Simulation summary

CaHf15C8N8 (Pm), (010) surface / DFT-r2SCAN / r2SCAN molecular adsorption energy of CH₄: -0.13 eV